First-principles data

r2SCAN gives Y4C2Cl5 (C2/m, No. 12) (treated as non-magnetic) a mass per unit volume of 3.77 g/cc, a cohesive energy of 5.34 eV per atom and a density of states at the Fermi energy of 0.157 per eV per atom. r2SCAN predicts that LiHf3Si3 (C2/m) has a mass per unit volume of 9.12 g/cc, a decomposition energy (negative if stable) of 66 meV per atom, a cohesive energy of 5.63 eV per atom and a density of states at the Fermi energy of 0.40 per eV per atom. r2SCAN+rVV10 predicts that In5Bi2Te (indium bismuth telluride) (I4/mcm, No. 140) has a mass per unit volume of 8.15 g/cc, a decomposition energy (negative if stable) of 79 meV per atom, a cohesive energy of 2.65 eV per atom and a density of states at the Fermi energy of 0.48 per eV per atom. r2SCAN+U gives K2WO4 (potassium tungstate) (C2/m, No. 12) a mass per unit volume of 4.23 g/cc and a decomposition energy (negative if stable) of -97 meV per atom. As measured, it has a density of 4.208 g/cm³ (monoclinic). r2SCAN+U gives β-NiUO4 a mass per unit volume of 8.26 g/cc and a decomposition energy (negative if stable) of 5 meV per atom. r2SCAN predicts that Ca3MnN3 (calcium manganese nitride) (Cmcm, No. 63) has a mass per unit volume of 3.39 g/cc, a decomposition energy (negative if stable) of -48 meV per atom and a cohesive energy of 4.45 eV per atom. r2SCAN gives K2LiGaAs2 (potassium lithium gallium arsenide) (Cmce, No. 64) a mass per unit volume of 3.41 g/cc, a decomposition energy (negative if stable) of -71 meV per atom and a cohesive energy of 2.70 eV per atom. r2SCAN+rVV10 predicts that Ac3SnSe2 (P-3m1) has a mass per unit volume of 7.70 g/cc, a decomposition energy (negative if stable) of 53 meV per atom, a cohesive energy of 5.13 eV per atom and a density of states at the Fermi energy of 0.38 per eV per atom. r2SCAN+U+rVV10 gives Ba2TiOF6 (C2/m, No. 12) a mass per unit volume of 5.16 g/cc and a decomposition energy (negative if stable) of 56 meV per atom. optB86b-vdW gives Sn2O3 (tin sesquioxide) (P21/c, No. 14) a mass per unit volume of 6.19 g/cc and a decomposition energy (negative if stable) of 2 meV per atom. r2SCAN predicts that full-Heusler Ru2VSi has a mass per unit volume of 9.11 g/cc, a decomposition energy (negative if stable) of -76 meV per atom, a cohesive energy of 6.13 eV per atom and a density of states at the Fermi energy of 0.51 per eV per atom. optB86b-vdW gives AgBiTe2 (R-3m) a mass per unit volume of 8.15 g/cc, a decomposition energy (negative if stable) of 12 meV per atom and a density of states at the Fermi energy of 0.14 per eV per atom. In experiments on AgBiTe2 (phase not stated), the density is 8.14 g/cm³ (X-ray density). r2SCAN predicts that CuCo4Se8 (F-43m) has a mass per unit volume of 6.41 g/cc, a decomposition energy (negative if stable) of 27 meV per atom, a cohesive energy of 3.63 eV per atom and a density of states at the Fermi energy of 0.66 per eV per atom. r2SCAN gives Sc3AsSe2 (Immm, No. 71) a mass per unit volume of 4.97 g/cc, a decomposition energy (negative if stable) of 6 meV per atom and a density of states at the Fermi energy of 0.49 per eV per atom. r2SCAN+D4 gives LaS5 (lanthanum sulfide) (Cmcm, No. 63) a mass per unit volume of 3.36 g/cc, a decomposition energy (negative if stable) of 438 meV per atom and a density of states at the Fermi energy of 0.49 per eV per atom. r2SCAN gives TlSe-type thallium indium ditelluride a mass per unit volume of 6.99 g/cc, a decomposition energy (negative if stable) of -72 meV per atom and a cohesive energy of 2.75 eV per atom.